Simulation summary

When NaCaCdP (F-43m) is calculated with DFT-PBEsol (remark: without LO-TO splitting), the highest optical phonon frequency at Γ is 187 cm⁻¹. We ran rVV10 on YHBr₂ (P6₃/mmc, No. 194) (remark: without LO-TO splitting) and found that its highest optical phonon frequency at Γ is 1090 cm⁻¹. When In2BP3 (I-4m2) (-1.2% biaxial strain in the (001) plane) is calculated with DFT-PBEsol (remark: without LO-TO splitting), the highest optical phonon frequency at Γ is 612 cm⁻¹. When MgSc₂Zr (P4/mmm, No. 123) is calculated with DFT-HSE06 (remark: without LO-TO splitting), the highest optical phonon frequency at Γ is 246 cm⁻¹. We ran DFT-PBEsol on Ga₃AlAsSb₃ (P3m1, No. 156) (remark: without LO-TO splitting) and found that its highest optical phonon frequency at Γ is 324 cm⁻¹. When LaIrZn (P-6m2) (+1.6% uniaxial strain along [1-100]) is calculated with HSEsol (remark: without LO-TO splitting), the highest optical phonon frequency at Γ is 228 cm⁻¹. When TlLiCu₂Br₄ (I222, No. 23) is calculated with PET-OMAD-S (machine-learned potential) (remark: without LO-TO splitting), the highest optical phonon frequency at Γ is 304 cm⁻¹. We ran DFT-HSE06 on VSi₂ (Fddd, No. 70) (-1.5% biaxial strain in the (100) plane, other dimensions held) (remark: without LO-TO splitting) and found that its highest optical phonon frequency at Γ is 533 cm⁻¹.